Computed values

| Formula | Space group | Case | Method | Remark | Result |
|---|---|---|---|---|---|
| HfF4(100) slab | - | reaction Hf(OCH3)* + F* + Si(CH3)3(OCH3)(g) → Hf(OCH3)2* + SiF(CH3)3(g) at a top Hf atom (originally bonded to 6 F), 1.52 nm² slab cell | r2SCAN+rVV10 | not checked against measurements; a state may be metastable | ligand-uptake reaction energy -0.31 eV |
| geminal-silanol-terminated α-quartz SiO2(0001) (9.7 OH nm⁻²) | - | etch step (*O)Si(OH)3 + HF(g) → *OH + SiF(OH)3(g) (HF breaking the last Si-O back bond; once the site has reacted with 1 H2O), A_cell = 1.44 nm² | transition-state theory on HSE06-D3(BJ)//r2SCAN+rVV10 with a CCSD(T) cluster correction | r2SCAN+rVV10 missed its lab check on barriers | log10 of the reaction rate per free site in s⁻¹ from the gas phase at 1 Torr and 25 °C -16.2; log10 of the reaction rate per free site in s⁻¹ from the gas phase at 1 Torr and 250 °C -8.4; log10 of the reaction rate per free site in s⁻¹ from the gas phase at 1 Torr and 600 °C -4.1; log₁₀[k(25 °C)/s⁻¹] for reaction from the adsorbed complex -9.9; log₁₀[k(250 °C)/s⁻¹] for reaction from the adsorbed complex -0.6 |
| SiH3Cl(ads) → SiH3(ads) + Cl(ads) on tetragonal MoSi2(112) (Si termination, Si precoverage 16.9 nm⁻²) | - | slab cell with a surface area of 1.24 nm² | optB88-vdW//rev-vdW-DF2 | the same calculation in rev-vdW-DF2 missed its lab check on clean surfaces' barriers; the layer has a lower arrangement that the search missed; the surface itself rearranges; counts from the reactant's rearranged layer | transition-state energy relative to the gas-phase reactant 0.24 eV |
| Co | P63/mmc, hexagonal | free-standing [10-10] NW (diameter 0.86 nm), 24 atoms/cell, 300 K, I ∥ wire axis | DFT-PBEsol | not checked against measurements; a lower magnetic state may have been missed | ballistic conductance Gb 7.44 G₀; ballistic Landauer conductance per cross-sectional area G/A 0.988 ×10¹⁵ S/m²; conductance per unit cross section relative to bulk in the ballistic limit 0.909; electrical conductivity normalized to the bulk value for the same constant relaxation time 0.843; majority-spin fraction of the ballistic conductance 53 % |
| Langmuir–Hinshelwood reaction between MoO2NCl* and H* giving MoO2N* and HCl* on Mo/N-terminated beta-Mo2N(001) | - | - | RPBE//rev-vdW-DF2 | this method puts whole depositions too far uphill | reaction energy at infinite separation of the adsorbed species 1.67 eV |
| one H substituting for O in amorphous In-Ga-Zn oxide (In:Ga:Zn = 1:1:2) | - | total charge 0, r(H–Ga)₁ = 1.61 Å, r(H–Ga)₂ = 1.79 Å, r(H···O) = 2.48 Å to the nearest O | DFT-r2SCAN | a learned potential made the glass | H Bader charge -0.46 e |
| the reaction Al(acac)* → Al* + acac* on Cu(111) | - | acac: acetylacetonate | r2SCAN+rVV10//rev-vdW-DF2 | this method puts whole depositions too far uphill | reaction energy at infinite separation of the adsorbed species 2.19 eV |
| amorphous Al2O3 on amorphous In3GaZn2O8 | - | mean line of the regular O atoms inside the amorphous Al2O3 in a stack | PBEsol ΔSCF on HSE06 geometries | one small model of the interface; includes this model's interface dipole | ΔBE(O 1s) vs. the amorphous In3GaZn2O8 interior mean 0.92 eV |
| amorphous Si3N4 film surface with NH2 and NH site densities of 4.3 and 4.3 nm⁻², respectively | - | reaction N-H* + Ru(tmm)(CO)3 → N-Ru(CO)3(tmm·H)* (Ru(tmm)(CO)3 = tricarbonyl(trimethylenemethane)ruthenium) at a full inhibitor layer of acetic acid (bound by AcOH + NH2* → C2H3O2* + NH3; 4.3 per nm²), 1.16 nm² periodic slab, gas held at 10 Pa | transition-state theory on ωB97M-V//r2SCAN+rVV10 | not checked against measurements; its edge-sharing tetrahedra may be unusually reactive; one patch of a glass that a learned potential made; other bonds change too; the product can fall back, so it assumes a further step that takes 1 s; the slab has a lower form; with estimated vibrations | base-10 logarithm of the per-site net rate in s⁻¹ at 150 °C, assuming no competing reactions -26.7; base-10 logarithm of the per-site net rate in s⁻¹ at 250 °C, assuming no competing reactions -21.7; base-10 logarithm of the per-site net rate in s⁻¹ at 350 °C, assuming no competing reactions -19.5 |
| monoclinic HfO2 | P21/c | interstitial N, net spin 0 μB at charge +3 and 1 μB at charge +2 | DFT-HSE06 | such energies were too low in their lab check | vertical emission energy for radiative electron capture at charge state +3 3.38 eV |
| gaseous Ge(SH)4⁺ | - | doublet, cation of: tetrakis(sulfanyl)germane | ωB97X-D3(BJ) | - | zero-point energy correction 1.084 eV |
| Ti on Mo's site beside a vacancy of S in free-standing monolayer 2H-MoS2 | - | - | r2SCAN+rVV10 | such values missed their lab check | (-/2-) double acceptor level above the valence band 1.84 eV; (-/2-) double acceptor level below the conduction band -0.07 eV; absolute (-1/-2) transition level (vacuum level = 0) -4.32 eV |
| Si dangling bond with two Si and one O back bonds near the Si(001)/HfSiO4 interface | - | 0.6 Å into the Si from interface 2, the lower (001) face of Si against HfSiO4, total charge 0, reaction: Si• + H2O → Si-OH + H | DFT-r2SCAN | one path at one site in one model; the bonds that change differ from those named; the released atom ends up bonded, not free; not checked against measurements | saddle-point energy relative to the neutral dangling bond and H2O at infinite separation 0.18 eV |
| gas-phase dissociation SnMe(CF3)⁻ → Sn(CF3) + CH3⁻ | - | - | ωB97M-V//ωB97X-D3(BJ) | not checked against measurements | fragmentation energy at 0 K 3.84 eV |
| gaseous ZnCl(hmds) | - | name: (bis(trimethylsilyl)amido)chlorozinc | PBE0-D3(BJ)//ωB97X-D3(BJ) | not checked against measurements | ionisation energy (vertical) 8.46 eV; first adiabatic ionization energy 8.09 eV; EA (adiabatic) 0.74 eV; E(neutral) − E(anion) at the anion's equilibrium geometry 2.14 eV |
| TiBr4* → TiBr3* + Br* on Si-terminated C54-TiSi2(111) (8.8 preadsorbed Si/nm²) | - | slab cell with a surface area of 1.36 nm² | RPBE//rev-vdW-DF2 | - | transition-state energy relative to the gas-phase reactant 0.83 eV; coverage-induced shift of the transition-state energy from its clean-surface value, both relative to the gas phase 0.15 eV |
| elementary step CH3OH* + I* → CH3O* + HI* on Mo(321) | - | - | RPBE//rev-vdW-DF2 | not checked against measurements | reaction energy at infinite separation of the adsorbed species 0.76 eV |
| MgO | Fm-3m | Zn on Mg's site, in its lowest form at each charge | DFT-HSE06 | not checked against measurements | relaxation volume for q = +1, EF at the VBM 1.2 Å3; relaxation volume (charge state +1, electron reservoir at the CBM) 11.5 Å3 |
| alpha-GeTe | R3m, rhombohedral | Na in an interstitial position (Na_i), using elemental reference phases for the atomic chemical potentials | r2SCAN+rVV10 with HSE06 band edges | a lower state may be missing; not checked against measurements | formation energy for EF in the middle of the band gap 0.28 eV; lowest-formation-energy charge state at midgap 1 e |
| gas-phase dissociation SiMe2(OtBu) → SiMe(OtBu) + CH3 | - | - | B2GP-PLYP-D3(BJ)//ωB97X-D3(BJ) | not checked against measurements | dissociation energy at 0 K 2.20 eV |
| free pair of neutral arsenic atoms | - | lowest-lying state found, central collision (b = 0), energy in the centre-of-mass frame | scalar-relativistic PBE0 | not checked against measurements | minimum internuclear distance at a collision energy of 1000 eV 0.595 angstrom; minimum internuclear distance at a collision energy of 3000 eV 0.4143 angstrom |
| BiCl⁺ formation from gas-phase BiCl2 (e⁻ + BiCl2 → BiCl⁺ + Cl + 2e⁻) | - | - | CCSD(T)//ωB97X-D3(BJ) | not checked against measurements | thermochemical reaction threshold ΔE(0 K) 10.82 eV |
| a-In–Ga–Zn–O with cation ratio In:Ga:Zn = 4:1:1 | - | O atom (bonded to 4 In; 3.52 Å from the defect) at an O vacancy (charge +2; the missing O was bonded to 3 In and 1 Zn; nearest metals In at 2.4 Å, In at 2.6 Å, Zn at 2.6 Å, In at 2.7 Å and In at 3.3 Å) | HSE06 on r2SCAN geometries | such values missed their lab check; a learned potential made the glass | oxygen-17 quadrupolar coupling C_Q -2.58 MHz |
| bare NiSi(010), in the setting Pnma, whose b is the shortest axis | - | surface Ni atom (bonded to 4 Si, and to F of the adsorbate; 0.2 Å above the adsorbate-free surface's top heavy atom) beside reacted MoF6 (split into F4Mo (on Ni and Si) and 2 × F (on Si)), coverage 0.89 per nm² | RPBE ΔSCF on r2SCAN+rVV10 geometries | its lab check passed, but had no case like this; the thin slab distorts; the surface is metastable, as it has a lower form; its calibration, in a metal, may not carry over; other products may be lower | binding energy Eb of the nickel 2p3/2 level with respect to the Fermi energy after calibration to one experimental line 853.05 eV |
| pristine iridium (111) substrate | - | Cl atom (bonded to 3 Ir of the surface; one of 2 alike) of reacted PCl3 (split into ClP (on Ir) and 2 × Cl (on Ir)), adsorbate coverage of 0.98 per nm² | r2SCAN+rVV10 | other products may be lower | minimum adsorbate–substrate bond length d(Cl–Ir) 2.48 angstrom; longest Cl–Ir bond length to the surface 2.52 angstrom; Δz above the uppermost heavy atom of the adsorbate-free surface 1.9 angstrom |
| Si | - | C–C defect pair (C_i–C_Si), charge 0, spin 1, about D2d symmetry, nucleus: Si with 1 C at 1.90 Å and 3 Si at 2.35 to 2.43 Å, 1.9 Å from the atom with the most spin, mean of 4 alike | DFT-HSE06 | - | spin-up minus spin-down electron count in the atom's Voronoi cell 0.051 electrons; local s-channel spin population (PAW-sphere projection) 0.009 electrons; PAW-sphere p spin population of the atom 0.006 electrons; integrated d spin density inside the atomic PAW sphere 0.013 electrons |
| CSi | P63mc, hexagonal | struck Si lattice atom, single 51.4 eV recoil event, 4H structure, one of the nonequivalent lattice sites, 4-fold coordinated by C, 192-atom simulation cell, T = 0 K, initial velocity along [0.83 -1 0.17 -0.06] at 51° to a nearest-neighbor direction, aimed 0.6 Å wide of the C atom 3.6 Å ahead | r2SCAN molecular dynamics | - | time of maximum E_pot 61.8 fs; PKA displacement magnitude Δr at maximum E_pot 3.58 angstrom; closest approach between any two carbon atoms in the cell 1.11 angstrom; d_min(C–Si) reached in the cell 1.28 angstrom; closest approach between any two silicon atoms in the cell 1.62 angstrom |
| beta-Ga2O3 | C2/m, monoclinic | Mn on the Ga site (Mn_Ga), charge 0, spin 2, on the Ga site with 6 O at a mean 2.00 Å, about C1 symmetry, nucleus: O with 2 Ga at 1.81 to 1.90 Å and 1 Mn at 2.07 Å, 2.07 Å from the atom with the most spin | r2SCAN on HSE06 geometries | - | spin-up minus spin-down electron count in the atom's Voronoi cell 0.094 electrons |
| intermetallic Al2NiSc | Cmcm, orthorhombic | - | RPBE | not checked against measurements | ρ₀λ product along a (constant mean free path approximation) 11.9 ×10⁻¹⁶ Ω m²; ρλ along the b axis at constant λ 17.0 ×10⁻¹⁶ Ω m²; product of bulk resistivity and electron mean free path for current along c, with constant mean free path 24.4 ×10⁻¹⁶ Ω m²; direction-averaged ρ₀λ product (constant mean free path approximation) 16.3 ×10⁻¹⁶ Ω m² |
| amorphous TiO2 with 4.1 OH/nm² | - | reaction O-H* + Ru(EtCp)2 → O-Ru(EtCp)* + EtCpH (Ru(EtCp)2 = bis(ethylcyclopentadienyl)ruthenium) at a full inhibitor layer of 3-hexyne (bound by hexyne + H* → C6H11*; 2.7 per nm²), less one molecule per cell,, 1.46 nm² periodic slab, gas held at 10 Pa | transition-state theory on optB88-vdW//r2SCAN+rVV10 | not checked against measurements; an unconfirmed saddle; one patch of a glass that a learned potential made; with estimated vibrations | Arrhenius activation energy at 250 °C, relative to the adsorbed state 2.04 eV; log10(k/s⁻¹) from the adsorbed state at 250 °C -6.9; log10 of the reverse rate constant in s⁻¹ at 250 °C 2.5; log10 of the reaction probability at 250 °C -13.0 |
| Li2MgTl | Fm-3m | r2SCAN structure | LAK + Boltzmann transport with a constant mean free path | the same calculation in r2SCAN missed its lab check | apparent carrier density 1/(e·abs(⟨RH⟩)) at 295 K 7.62 ×10²² cm⁻³; Hall mobility per nm of mean free path at 295 K 0.718 cm2/V·s |
| clean In2O3(111) surface of the bixbyite phase | - | reaction InCl3(DME)* + 3 H* (on O) → In vacancy holding 3 H + InCl3(DME)(g) (DME = 1,2-dimethoxyethane) at a top In atom (originally bonded to 5 O), 1.78 nm² slab cell | ωB97M-V//r2SCAN+rVV10 | not checked against measurements; a state may be metastable; the last uptake includes an O atom's return to its site | energy to desorb the etch product 3.15 eV |